Relaxed structures from a DFT study of interstitial O near the interface of SiO2 on Si0.5Ge0.5(001) strained to Si

They can include metastable forms and reference structures, such as a clean host or a free molecule. Learned potentials proposed many of the starting structures, and made any amorphous part.

A periodic cell (Ge44H6O70Si89, charge -1, net moment 1 μB), relaxed in r2SCAN:
209
Lattice="10.8886 0 0 0 10.8886 0 0.5626 0.159 30.5215" pbc="T T T"
O 2.857 8.145 0.116
O 8.377 2.648 0.239
Si 4.393 4.133 0.637
Si 1.688 7.074 0.592
Si 3.927 9.304 0.625
Si 1.315 1.234 0.718
Si 9.127 9.089 0.742
Si 7.28 1.53 0.769
Si 9.438 3.764 0.845
Si 7.493 7.338 0.761
Si 2.791 5.379 1.866
Ge 5.609 8.216 1.938
Si 8.3 5.475 1.987
Ge 0.127 8.219 1.96
Si 2.803 10.858 1.999
Ge 5.714 2.784 2.051
Si 8.27 10.8 2.115
Ge 0.095 2.617 2.181
Ge 4.193 6.751 3.306
Ge 4.206 1.37 3.358
Si 1.527 4.066 3.392
Ge 9.699 6.771 3.421
Si 1.482 9.536 3.428
Si 7.018 4.144 3.471
Si 6.87 9.533 3.479
Ge 9.606 1.246 3.563
Si 2.862 8.158 4.736
Si 2.875 2.747 4.779
Ge 0.156 5.37 4.845
Ge 5.546 5.412 4.827
Si 8.289 8.169 4.777
Si 8.307 2.75 4.851
Ge 0.135 10.786 4.93
Ge 5.518 10.87 4.866
Ge 1.543 1.365 6.226
Ge 6.954 1.37 6.241
Si 4.177 4.061 6.227
Ge 1.556 6.793 6.207
Ge 6.967 6.804 6.222
Si 4.137 9.486 6.217
Si 9.649 4.042 6.259
Si 9.591 9.451 6.257
Ge 5.565 2.749 7.64
Si 2.848 5.39 7.626
Si 8.282 5.377 7.612
Ge 11.016 8.146 7.626
Ge 5.557 8.19 7.627
Si 2.825 10.824 7.624
Si 8.268 10.822 7.621
Ge 0.145 2.724 7.664
Ge 4.166 1.336 9.011
Ge 9.616 1.3 9.035
Si 6.971 4.058 9.043
Ge 9.628 6.743 9.022
Ge 4.172 6.78 9.046
Si 1.488 9.501 9.034
Si 6.934 9.521 9.047
Si 1.536 4.063 9.055
Si 2.87 2.722 10.441
Si 8.283 2.691 10.429
Ge 5.575 5.379 10.443
Si 8.285 8.149 10.384
Si 2.817 8.182 10.433
Ge 5.538 10.864 10.442
Ge 11.017 5.365 10.452
Ge 11.008 10.812 10.472
Si 9.651 3.98 11.821
Ge 6.982 6.776 11.832
Si 9.58 9.453 11.819
Si 4.122 9.551 11.823
Ge 1.551 1.329 11.853
Ge 6.912 1.362 11.882
Si 4.203 4.044 11.862
Ge 1.509 6.776 11.862
Ge 5.538 8.216 13.139
Si 8.293 5.29 13.176
Si 2.881 5.382 13.239
Ge 10.917 8.107 13.248
Si 8.218 10.765 13.194
Ge 11.057 2.704 13.261
Si 2.846 10.858 13.325
Ge 5.54 2.757 13.368
Ge 9.604 1.223 14.526
Ge 9.568 6.61 14.632
Ge 4.238 6.834 14.59
Si 1.426 9.457 14.594
Si 6.85 9.482 14.627
Si 1.589 4.053 14.661
Si 7.001 4.112 14.728
Ge 4.164 1.373 14.841
Si 8.139 8.001 15.919
Si 2.802 8.171 15.944
Si 11.047 10.861 15.933
Si 8.386 2.659 15.971
Ge 11.113 5.39 16.07
Ge 5.81 5.717 16.078
Si 3.038 3.006 16.236
Ge 5.641 10.864 16.181
O 1.198 1.122 16.477
O 9.364 8.917 16.494
Si 10.077 3.636 17.268
Si 3.973 9.595 17.345
Si 7.33 1.178 17.432
Si 4.226 4.645 17.354
Si 1.805 6.617 17.371
Si 9.712 10.027 17.62
Si 0.861 2.097 17.741
O 2.345 2.764 17.787
Ge 6.931 7.181 17.776
O 3.05 5.675 17.897
H 3.049 10.545 18.032
O 8.432 10.977 18.002
H 9.64 4.049 18.613
O 6.779 2.051 18.705
O 5.027 4.062 18.654
O 1.091 7.28 18.685
Si 5.326 8.547 18.878
O 0.415 1.181 19.02
O 10.076 9.155 18.959
Si 6.331 3.452 19.379
O 7.576 4.502 19.444
O 9.589 6.523 19.477
Si 10.675 7.74 19.512
Si 8.02 6.068 19.657
O 5.941 9.841 19.714
O 4.762 7.529 20.05
Si 11.001 1.21 20.612
O 5.875 3.137 20.886
O 9.408 1.147 20.97
O 11.146 8.09 21.029
O 0.725 2.595 21.144
Si 5.685 10.402 21.213
O 4.71 0.796 21.292
O 7.767 6.354 21.255
O 0.782 10.761 21.259
O 3.297 2.966 21.526
Si 4.762 2.351 21.74
Si 4.589 7.675 21.656
O 7.107 10.861 21.802
O 1.626 4.972 21.886
Si 11.015 9.432 21.93
O 3.064 7.287 22.026
Si 8.655 0.24 22.098
Si 1.817 3.353 22.055
O 4.979 9.203 22.06
O 9.432 9.711 22.168
O 5.537 6.668 22.483
Si 7.04 6.12 22.689
Si 2.351 6.076 22.825
O 7.029 4.559 23.146
O 5.256 2.528 23.275
O 0.849 9.186 23.348
O 8.754 0.984 23.523
O 1.528 2.839 23.557
O 3.489 5.24 23.618
O 1.35 6.679 23.933
O 7.717 6.977 23.887
Si 6.244 3.507 24.11
H 1.975 3.245 24.307
Si 0.692 8.047 24.484
O 10.037 7.742 24.752
Si 8.124 1.208 24.988
O 7.245 2.568 24.96
O 5.369 4.371 25.164
Si 3.942 5.118 25.155
Si 8.603 7.218 25.219
O 7.224 10.798 25.407
O 2.773 4.202 25.816
O 4.059 6.577 25.826
O 1.375 8.549 25.84
O 9.365 1.426 25.999
O 8.741 5.81 26.023
O 7.989 8.37 26.187
O 5.469 8.824 26.191
H 2.814 10.573 26.335
Si 6.908 9.558 26.417
O 0.793 2.673 26.65
Si 4.58 7.662 26.914
Si 2.163 9.415 26.957
Si 10.19 2.221 27.134
Si 2.064 3.554 27.119
O 9.389 3.598 27.469
Si 8.998 5.176 27.496
O 3.299 8.409 27.569
O 3.154 2.607 27.835
O 5.31 4.157 27.914
O 6.931 10.179 27.916
O 5.456 6.835 28.004
O 1.649 4.761 28.095
O 1.121 9.944 28.075
O 5.41 1.452 28.245
O 10.216 6.021 28.18
O 7.632 5.333 28.337
O 10.375 1.17 28.357
Si 4.6 2.821 28.523
Si 6.047 5.444 28.602
Si 6.174 0.228 29.002
Si 0.602 5.521 29.064
Si 11.033 10.755 29.084
O 9.916 9.738 29.68
O 1.417 6.718 29.776
O 5.105 10.206 29.81
H 7.748 7.267 29.851
O 7.259 0.911 29.973
O 4.447 3.124 30.104
O 10.912 4.458 30.118
H 2.447 2.288 30.233
O 5.759 5.38 30.199
O 0.952 0.334 30.392

A periodic cell (Ge44H6O70Si89), relaxed in r2SCAN:
209
Lattice="10.8886 0 0 0 10.8886 0 0.5626 0.159 30.5215" pbc="T T T"
O 2.833 8.116 0.127
O 8.361 2.623 0.24
Si 4.355 4.103 0.643
Si 1.661 7.043 0.577
Si 3.899 9.282 0.614
Si 1.273 1.205 0.714
Si 7.46 7.302 0.717
Si 9.095 9.055 0.699
Si 7.257 1.511 0.759
Si 9.432 3.741 0.815
Si 2.757 5.352 1.859
Si 8.274 5.447 1.95
Ge 0.088 8.181 1.93
Ge 5.586 8.18 1.909
Ge 5.681 2.745 2.037
Si 2.767 10.825 1.987
Si 8.244 10.765 2.084
Ge 0.083 2.611 2.171
Ge 4.178 1.329 3.336
Ge 4.17 6.717 3.273
Si 1.5 4.046 3.391
Si 6.989 4.107 3.436
Ge 9.667 6.733 3.391
Si 1.442 9.492 3.397
Ge 9.591 1.207 3.516
Si 6.841 9.497 3.451
Si 2.827 8.111 4.702
Si 2.846 2.702 4.761
Si 8.279 2.696 4.809
Ge 0.117 5.342 4.828
Ge 5.512 5.37 4.781
Si 8.253 8.12 4.756
Ge 5.485 10.83 4.839
Ge 0.097 10.742 4.89
Ge 1.502 1.31 6.179
Ge 6.922 1.327 6.204
Si 4.157 4.022 6.19
Si 9.613 3.991 6.217
Ge 6.917 6.744 6.179
Ge 1.52 6.759 6.178
Si 4.104 9.437 6.176
Si 9.561 9.412 6.219
Ge 5.537 2.704 7.605
Ge 10.991 2.655 7.615
Si 2.821 5.35 7.588
Si 8.233 5.316 7.57
Ge 5.512 8.122 7.583
Ge 10.975 8.1 7.594
Si 2.78 10.772 7.577
Si 8.238 10.778 7.589
Ge 4.129 1.279 8.941
Ge 9.588 1.244 9.011
Si 1.496 4 8.979
Si 6.933 4 9.028
Ge 4.138 6.728 9.022
Ge 9.575 6.684 8.958
Si 6.896 9.447 8.982
Si 1.442 9.456 8.999
Ge 10.953 5.287 10.348
Si 8.239 8.076 10.34
Ge 5.491 10.786 10.344
Si 8.245 2.613 10.418
Si 2.824 2.653 10.364
Ge 5.547 5.338 10.424
Si 2.755 8.118 10.398
Ge 10.968 10.755 10.455
Si 4.083 9.509 11.749
Ge 6.864 1.216 11.806
Ge 1.515 1.293 11.812
Si 9.625 3.941 11.773
Si 4.155 3.964 11.777
Ge 1.396 6.69 11.765
Ge 6.95 6.732 11.826
Si 9.535 9.37 11.779
Si 2.775 5.301 13.1
Ge 5.482 8.2 13.094
Ge 5.501 2.626 13.226
Ge 11.016 2.655 13.223
Si 8.31 5.26 13.164
Ge 10.845 7.999 13.213
Si 8.152 10.634 13.172
Si 2.828 10.82 13.261
Ge 9.542 1.157 14.433
Ge 4.11 6.741 14.396
Si 6.956 3.951 14.545
Si 1.419 9.369 14.467
Si 1.539 4.034 14.613
Ge 9.507 6.592 14.746
Si 6.817 9.353 14.684
Ge 4.176 1.308 14.78
Ge 5.83 5.682 15.713
Si 10.794 10.546 15.73
Si 8.344 2.577 15.892
Si 7.512 7.392 15.881
Si 2.784 8.095 15.851
Si 3.063 2.991 16.127
Ge 11.096 5.333 16.115
Ge 5.647 10.839 16.2
O 9.782 9.529 16.547
O 0.776 0.527 16.781
Si 10.056 3.5 17.198
Si 4.315 4.708 17.257
Si 3.981 9.492 17.269
Si 1.817 6.608 17.362
Si 7.327 1.215 17.493
O 2.274 2.466 17.5
Si 0.769 1.861 17.696
O 3.094 5.667 17.806
Si 9.035 9.556 18.01
H 3.018 10.397 17.958
O 8.418 0.176 18.179
Ge 7.441 7.851 18.209
H 9.563 3.878 18.54
O 5.107 4.188 18.574
O 6.858 2.23 18.687
O 1.221 7.304 18.718
Si 5.36 8.679 18.93
O 10.185 9.135 19.092
O 0.492 1.297 19.175
Si 6.393 3.625 19.368
O 7.585 4.745 19.422
O 9.823 6.47 19.643
Si 10.854 7.742 19.637
O 5.672 10.101 19.706
Si 8.205 6.22 19.8
O 4.841 7.617 20.076
Si 11.039 1.3 20.737
O 5.9 3.288 20.86
O 9.438 1.2 21.038
O 0.456 8.162 21.125
O 0.711 2.696 21.295
Si 5.64 10.529 21.264
O 4.736 0.951 21.448
O 7.949 6.425 21.396
O 0.833 10.861 21.395
O 3.325 3.125 21.494
Si 4.654 7.751 21.686
O 7.146 10.847 21.72
Si 4.79 2.533 21.762
O 1.641 5.066 21.986
Si 11.085 9.502 22.014
Si 8.671 0.243 22.106
Si 1.862 3.448 22.125
O 3.14 7.34 22.058
O 4.997 9.288 22.097
O 9.478 9.724 22.162
O 5.631 6.747 22.481
Si 7.125 6.216 22.773
Si 2.418 6.158 22.89
O 7.125 4.66 23.24
O 5.269 2.737 23.291
O 8.706 0.959 23.546
O 0.843 9.269 23.47
O 1.69 2.881 23.622
O 3.566 5.313 23.665
O 1.455 6.777 24.018
O 7.733 7.103 23.979
Si 6.298 3.617 24.172
H 2.164 3.282 24.358
Si 0.736 8.104 24.582
O 10.101 7.718 24.858
Si 8.098 1.218 25.009
O 7.25 2.599 24.988
O 5.44 4.478 25.244
Si 3.979 5.159 25.21
Si 8.639 7.268 25.304
O 7.184 10.824 25.442
O 2.826 4.184 25.823
O 4.011 6.599 25.922
O 1.403 8.611 25.943
O 9.35 1.414 26.012
O 8.698 5.834 26.073
O 5.506 8.792 26.202
O 8.057 8.436 26.27
Si 6.916 9.572 26.446
H 2.854 10.639 26.416
O 0.781 2.671 26.623
Si 4.596 7.681 26.972
Si 2.214 9.475 27.038
Si 10.185 2.218 27.129
Si 2.049 3.551 27.095
O 9.388 3.594 27.473
Si 8.967 5.163 27.522
O 3.357 8.477 27.647
O 3.103 2.597 27.854
O 5.251 4.16 27.944
O 6.903 10.183 27.945
O 1.613 4.774 28.043
O 5.47 6.84 28.056
O 10.168 6.018 28.225
O 1.185 9.991 28.177
O 5.368 1.454 28.253
O 10.377 1.178 28.364
O 7.604 5.271 28.377
Si 4.548 2.816 28.535
Si 6.022 5.427 28.628
Si 6.131 0.233 29.005
Si 0.582 5.502 29.046
Si 11.002 10.761 29.109
O 9.879 9.709 29.642
O 1.405 6.692 29.762
H 7.711 7.24 29.81
O 5.064 10.21 29.817
O 7.222 0.909 29.972
O 4.386 3.103 30.121
O 10.931 4.414 30.103
H 2.401 2.186 30.167
O 5.734 5.353 30.229
O 0.809 0.325 30.492

A periodic cell (Ge44H6O70Si89), relaxed in r2SCAN:
209
Lattice="10.8886 0 0 0 10.8886 0 0.5626 0.159 30.5215" pbc="T T T"
O 2.849 8.172 0.126
O 8.366 2.681 0.243
Si 4.384 4.147 0.631
Si 1.681 7.094 0.58
Si 3.923 9.331 0.616
Si 1.306 1.246 0.702
Si 9.129 9.105 0.742
Si 7.275 1.552 0.755
Si 9.434 3.792 0.839
Si 7.487 7.357 0.754
Si 2.787 5.403 1.859
Ge 5.605 8.24 1.93
Ge 5.712 2.806 2.046
Si 8.299 5.506 1.991
Ge 0.129 8.237 1.959
Si 2.803 10.889 1.996
Si 8.27 10.831 2.105
Ge 0.093 2.641 2.17
Ge 4.19 6.778 3.295
Ge 4.205 1.4 3.354
Si 1.518 4.096 3.384
Ge 9.699 6.802 3.424
Si 1.477 9.566 3.422
Si 7.007 4.173 3.468
Si 6.86 9.571 3.465
Ge 9.605 1.276 3.552
Si 2.863 8.19 4.734
Si 2.874 2.782 4.776
Si 8.31 2.779 4.849
Ge 0.161 5.407 4.844
Ge 5.542 5.453 4.821
Si 8.284 8.212 4.772
Ge 5.52 0.025 4.863
Ge 0.131 10.823 4.922
Ge 1.533 1.404 6.211
Ge 6.947 1.414 6.241
Si 4.177 4.105 6.223
Ge 1.554 6.832 6.206
Ge 6.959 6.851 6.207
Si 4.141 9.528 6.208
Si 9.654 4.082 6.252
Si 9.58 9.504 6.251
Ge 5.57 2.803 7.642
Si 2.858 5.44 7.636
Si 8.292 5.44 7.598
Ge 5.563 8.235 7.626
Ge 10.998 8.183 7.611
Si 2.822 10.875 7.609
Si 8.273 10.886 7.637
Ge 0.15 2.759 7.663
Ge 4.164 1.387 8.993
Si 6.975 4.139 9.03
Ge 9.635 6.784 9.03
Si 1.462 9.549 8.997
Si 6.935 9.569 9.049
Ge 9.621 1.366 9.062
Si 1.537 4.102 9.053
Ge 4.195 6.827 9.052
Si 2.882 2.768 10.443
Si 8.299 2.811 10.435
Si 2.784 8.221 10.386
Si 8.288 8.192 10.395
Ge 5.531 10.925 10.425
Ge 11.023 5.402 10.457
Ge 5.615 5.453 10.471
Ge 11.011 10.852 10.471
Ge 1.539 1.382 11.843
Ge 6.893 1.482 11.815
Ge 1.524 6.806 11.849
Si 9.584 9.495 11.825
Si 4.057 9.617 11.752
Si 4.227 4.104 11.853
Si 9.646 4.099 11.891
Ge 6.997 6.862 11.893
Ge 5.445 8.304 13.067
Si 8.209 10.906 13.093
Si 2.93 5.444 13.245
Ge 10.946 8.125 13.243
Ge 11.063 2.745 13.267
Si 8.351 5.451 13.322
Si 2.839 10.911 13.31
Ge 5.563 2.832 13.369
Si 6.717 9.714 14.432
Ge 9.605 1.25 14.509
Si 1.679 4.031 14.632
Ge 4.288 6.888 14.617
Si 1.471 9.445 14.569
Ge 4.175 1.413 14.807
Si 7.038 4.156 14.757
Ge 9.791 6.661 14.824
O 7.534 8.5 15.147
Si 10.946 10.72 15.868
Si 8.402 2.665 15.99
Si 2.818 8.167 15.989
Ge 0.387 5.295 16.107
Ge 5.849 5.746 16.108
Si 3.075 2.991 16.237
Ge 5.629 10.921 16.157
Si 8.517 7.971 16.331
O 1.101 0.893 16.557
Si 10.13 3.588 17.263
Si 7.355 1.14 17.426
Si 4.307 4.604 17.369
Si 1.898 6.553 17.436
Si 4.046 9.583 17.352
Si 9.523 9.721 17.446
Si 0.845 1.977 17.734
O 2.338 2.635 17.716
Ge 7.014 7.064 17.902
O 8.426 10.869 17.904
O 3.152 5.629 17.959
H 3.147 10.509 18.102
O 5.145 3.978 18.62
H 9.72 4.034 18.605
O 6.863 1.952 18.756
O 1.154 7.161 18.752
O 10.117 8.993 18.8
Si 5.404 8.526 18.899
O 0.395 1.148 19.053
Si 6.4 3.355 19.421
O 7.662 4.379 19.541
O 9.641 6.415 19.528
Si 10.708 7.65 19.515
Si 8.078 5.95 19.747
O 5.981 9.825 19.746
O 4.746 7.53 20.035
Si 10.974 1.198 20.637
O 5.867 3.062 20.902
O 9.379 1.135 20.985
O 11.126 8.097 21.012
O 0.699 2.585 21.164
Si 5.682 10.376 21.246
O 4.675 0.747 21.312
O 7.827 6.283 21.326
O 0.756 10.754 21.291
O 3.281 2.936 21.523
Si 4.584 7.644 21.647
Si 4.735 2.304 21.759
O 1.623 4.951 21.893
Si 10.988 9.419 21.94
O 7.082 10.87 21.858
O 3.059 7.263 22.018
Si 8.639 0.23 22.122
Si 1.805 3.331 22.065
O 4.99 9.159 22.075
O 9.401 9.69 22.164
O 5.536 6.614 22.439
Si 7.027 6.073 22.722
Si 2.348 6.057 22.828
O 7.005 4.514 23.174
O 5.222 2.491 23.294
O 0.815 9.156 23.357
O 8.775 0.968 23.547
O 1.53 2.819 23.57
O 3.493 5.229 23.622
O 1.348 6.659 23.938
O 7.652 6.949 23.933
Si 6.215 3.464 24.131
H 1.974 3.235 24.317
Si 0.662 8.013 24.487
O 10.006 7.692 24.736
Si 8.126 1.188 25.004
O 7.221 2.529 24.978
O 5.345 4.332 25.187
Si 3.934 5.106 25.161
Si 8.577 7.191 25.236
O 7.237 10.77 25.412
O 2.751 4.208 25.819
O 4.066 6.565 25.829
O 1.324 8.516 25.856
O 9.353 1.422 26.029
O 8.72 5.783 26.038
O 7.987 8.346 26.218
O 5.465 8.822 26.197
H 2.777 10.548 26.293
Si 6.91 9.541 26.427
O 0.779 2.681 26.67
Si 4.572 7.661 26.911
Si 2.138 9.398 26.941
Si 2.053 3.561 27.124
Si 10.179 2.222 27.155
O 9.377 3.593 27.509
Si 8.986 5.171 27.513
O 3.284 8.404 27.557
O 3.146 2.617 27.842
O 5.304 4.172 27.926
O 6.928 10.179 27.922
O 5.448 6.849 28.016
O 1.65 4.772 28.104
O 1.12 9.944 28.078
O 5.412 1.47 28.243
O 10.206 6.028 28.184
O 10.375 1.177 28.383
O 7.628 5.343 28.367
Si 4.594 2.834 28.522
Si 6.04 5.46 28.607
Si 6.173 0.243 28.991
Si 0.599 5.54 29.057
Si 11.035 10.753 29.084
O 9.915 9.739 29.683
O 1.41 6.744 29.77
H 7.751 7.289 29.844
O 5.098 10.232 29.808
O 7.257 0.923 29.97
O 4.439 3.132 30.11
O 10.92 4.486 30.13
H 2.424 2.299 30.209
O 5.75 5.4 30.208
O 0.953 0.319 30.405

A periodic cell (Ge44H6O70Si89), relaxed in r2SCAN:
209
Lattice="10.8886 0 0 0 10.8886 0 0.5626 0.159 30.5215" pbc="T T T"
O 2.871 8.149 0.122
O 8.387 2.66 0.245
Si 4.405 4.145 0.637
Si 1.696 7.079 0.575
Si 3.937 9.314 0.615
Si 1.321 1.231 0.702
Si 7.51 7.339 0.744
Si 9.143 9.094 0.734
Si 7.29 1.539 0.76
Si 9.455 3.775 0.831
Si 2.806 5.392 1.861
Ge 0.148 8.227 1.949
Ge 5.63 8.222 1.923
Ge 5.733 2.796 2.045
Si 8.322 5.488 1.982
Si 2.817 10.868 1.993
Si 8.29 10.813 2.104
Ge 0.119 2.632 2.166
Ge 4.231 1.376 3.343
Ge 4.22 6.758 3.291
Si 1.549 4.075 3.384
Ge 9.73 6.779 3.408
Si 1.501 9.542 3.419
Ge 9.637 1.255 3.543
Si 7.038 4.153 3.464
Si 6.892 9.541 3.466
Si 2.893 8.167 4.726
Si 2.907 2.754 4.772
Si 8.341 2.755 4.84
Ge 0.189 5.387 4.833
Ge 5.573 5.428 4.817
Si 8.325 8.178 4.769
Ge 0.161 10.8 4.916
Ge 5.548 10.888 4.851
Ge 1.572 1.371 6.206
Ge 6.982 1.382 6.226
Si 4.216 4.071 6.218
Si 9.689 4.056 6.238
Ge 1.59 6.803 6.193
Ge 7.001 6.814 6.201
Si 4.175 9.501 6.199
Si 9.629 9.467 6.249
Ge 0.187 2.733 7.644
Ge 5.607 2.76 7.637
Si 2.893 5.41 7.618
Si 8.328 5.397 7.597
Ge 0.171 8.154 7.617
Ge 5.607 8.207 7.604
Si 2.863 10.843 7.609
Si 8.308 10.848 7.615
Ge 4.204 1.347 8.999
Ge 9.667 1.319 9.026
Si 1.575 4.071 9.034
Si 7.021 4.076 9.031
Ge 4.245 6.793 9.019
Ge 9.675 6.754 9.011
Si 1.539 9.506 9.018
Si 6.967 9.544 9.033
Si 2.915 2.737 10.429
Si 8.337 2.713 10.428
Ge 5.641 5.405 10.434
Ge 11.062 5.372 10.433
Si 2.905 8.194 10.406
Si 8.325 8.167 10.364
Ge 11.056 10.823 10.445
Ge 5.572 10.885 10.439
Ge 1.593 1.332 11.824
Si 9.699 4.013 11.829
Si 4.269 4.064 11.836
Ge 1.605 6.767 11.796
Ge 7.029 6.815 11.83
Si 9.617 9.478 11.788
Si 4.188 9.557 11.842
Ge 6.943 1.394 11.862
Ge 11.037 8.134 13.131
Ge 11.106 2.69 13.239
Si 2.966 5.4 13.223
Si 8.348 5.357 13.189
Ge 5.604 8.228 13.181
Si 8.247 10.797 13.164
Si 2.89 10.881 13.32
Ge 5.596 2.798 13.367
Ge 9.616 1.249 14.498
Ge 9.93 6.511 14.519
Si 1.744 3.953 14.591
Ge 4.284 6.851 14.619
Si 1.456 9.459 14.551
Si 6.922 9.535 14.649
Si 7.044 4.181 14.733
Ge 4.235 1.371 14.828
Si 8.4 2.698 15.941
O 9.146 7.27 15.935
Si 2.815 8.192 15.942
Si 10.903 10.707 15.877
Ge 0.416 5.247 15.999
Ge 5.835 5.733 16.129
Si 3.104 2.95 16.243
Ge 5.68 10.876 16.198
Si 8.058 8.413 16.334
O 1.056 0.876 16.579
Si 10.119 3.617 17.222
Si 1.827 6.596 17.336
Si 3.952 9.657 17.342
Si 7.332 1.262 17.438
Si 4.241 4.634 17.373
Si 9.372 9.887 17.479
Si 0.818 1.99 17.732
O 2.322 2.624 17.701
O 3.07 5.674 17.887
Ge 6.763 7.236 17.901
H 3.025 10.659 17.932
O 8.502 0.279 18.048
H 9.683 4.135 18.531
O 1.037 7.213 18.618
O 6.735 2.111 18.689
O 4.987 4.095 18.715
O 9.996 9.059 18.756
Si 5.163 8.576 18.969
O 0.385 1.197 19.073
Si 6.301 3.483 19.419
Si 10.62 7.713 19.422
O 7.545 4.533 19.456
O 9.541 6.493 19.461
Si 7.971 6.099 19.687
O 5.855 9.84 19.787
O 4.515 7.612 20.127
Si 10.957 1.228 20.655
O 5.86 3.127 20.916
O 11.1 8.135 20.912
O 9.364 1.163 21.004
O 0.681 2.61 21.197
O 7.733 6.389 21.282
Si 5.631 10.414 21.289
O 0.738 10.775 21.29
O 4.657 0.808 21.351
O 3.268 2.998 21.529
Si 4.487 7.714 21.744
Si 4.723 2.37 21.772
O 7.063 10.879 21.845
O 1.587 4.981 21.943
Si 10.968 9.417 21.893
Si 8.622 0.231 22.117
Si 1.791 3.36 22.09
O 9.382 9.689 22.132
O 2.981 7.332 22.178
O 4.938 9.222 22.157
O 5.478 6.67 22.47
Si 6.984 6.142 22.702
Si 2.296 6.067 22.912
O 6.995 4.578 23.146
O 5.211 2.558 23.306
O 0.802 9.11 23.297
O 8.763 0.938 23.557
O 1.54 2.824 23.591
O 3.466 5.23 23.657
O 7.64 6.997 23.913
O 1.283 6.628 24.034
Si 6.23 3.522 24.12
H 2.014 3.217 24.332
Si 0.635 8.037 24.49
O 9.973 7.772 24.755
O 7.243 2.572 24.942
Si 8.109 1.204 25.001
O 5.381 4.391 25.193
Si 3.941 5.112 25.186
Si 8.552 7.229 25.228
O 7.191 10.808 25.424
O 2.79 4.171 25.84
O 1.317 8.599 25.825
O 4.038 6.574 25.852
O 9.335 1.428 26.031
O 8.718 5.817 26.023
O 7.942 8.366 26.215
O 5.428 8.846 26.213
H 2.808 10.586 26.322
Si 6.875 9.566 26.428
O 0.776 2.674 26.672
Si 4.544 7.676 26.928
Si 2.135 9.438 26.938
Si 2.051 3.55 27.133
Si 10.167 2.233 27.151
O 9.373 3.614 27.485
Si 8.977 5.191 27.494
O 3.25 8.415 27.564
O 3.127 2.607 27.88
O 5.275 4.182 27.93
O 6.92 10.188 27.928
O 5.424 6.862 28.031
O 1.639 4.782 28.081
O 1.111 9.981 28.07
O 10.193 6.037 28.19
O 5.412 1.479 28.25
O 7.609 5.352 28.336
O 10.352 1.196 28.39
Si 4.585 2.836 28.535
Si 6.026 5.468 28.602
Si 6.169 0.249 28.998
Si 0.594 5.538 29.048
Si 11.022 10.773 29.083
O 9.914 9.74 29.677
O 1.414 6.731 29.771
H 7.776 7.267 29.835
O 5.096 10.233 29.811
O 7.258 0.918 29.977
O 4.452 3.129 30.124
O 10.928 4.468 30.112
H 2.454 2.271 30.209
O 5.764 5.397 30.208
O 0.936 0.329 30.409
